Simulation summary

r2SCAN+rVV10 gives HBr-adsorbed Si(100) (θ = 6.8 HBr/nm², clean starting surface: p(2×2), buckled dimers) (1.18 nm² cell) (remark: a rebuilt layer, which a real surface needn't reach; from a provisional projection) a mean ICOHP per H–Si bond, added H with 1 Si neighbours of -6.16 eV and a mean H-Si bond order (ICOBI) for added H bonded to 1 Si of 0.93.